DFT results

the reaction NiCl2* + Si* → NiCl* + SiCl* on Ni/Si-terminated NiSi(010) (axes b < a < c) was studied in RPBE//rev-vdW-DF2 (remark: the barrier may be too low, as DFT didn't follow the whole path), where its reaction barrier referenced to the separately adsorbed reactants equals 0.33 eV.

Within r2SCAN+rVV10//rev-vdW-DF2, the reaction Rh(Me-amd)(CO)2* + O* → Rh(CH3NC(CH3)NCH2)(CO)2* + OH* on Rh(111) precovered with 10.2 O per nm² (1.57 nm² cell, Me-amd: N,N'-dimethylacetamidinate) (remark: the same calculation in rev-vdW-DF2 missed its lab check on clean surfaces' barriers; the barrier may be too high, as the path starts above the reactants' lowest state; the slab's lower magnetic state isn't used) is found to have a reaction barrier referenced to the separately adsorbed reactants of 1.95 eV.

Within r2SCAN+rVV10//rev-vdW-DF2, hydrogen-assisted abstraction IrF6* + H* → IrF5* + HF* on Ir(211) precovered with 5.5 H per nm² (supercell area of 1.09 nm²) (remark: the same calculation in rev-vdW-DF2 missed its lab check on clean surfaces' barriers; only an estimate, as no saddle converged) is found to have a reaction barrier referenced to the separately adsorbed reactants of 0.91 eV.